| formula | theory | barrier height for holes going from ZrO2 to Sb2TeSe2 [eV] | barrier height for electrons going from Sb2TeSe2 to ZrO2 [eV] |
|---|---|---|---|
| R3m Sb2TeSe2(0001) with a P42/nmc ZrO2(101) overlayer | r2SCAN+rVV10 with HSE06 band edges | -3.32 | 1.86 |